crystal & symmetry & system & method & remark & formation energy [eV] \\
\hline
SnSi4C2Ge3 & Cm, #8 & neutral V(C) (next to 2 Si), 30-atom cell, from the pure elements & DFT (r2SCAN) & - & 1.3 \\
BAlSb2 & R3m, #160 & neutral V(Al), 28-atom cell, from the pure elements & DFT (LDA) & doubtful: it includes the strain energy of another functional's geometry & 1.2 \\
TaNbO5 & Pm, #6 & neutral V(Nb), 28-atom cell, from the pure elements & DFT (PBE) & - & 15.0 \\
Sc2Ge2Te5 & P-3m1, #164 & neutral Cu(i), 36-atom cell, from the pure elements & TPSS & doubtful: it includes the strain energy of another functional's geometry & 0.8 \\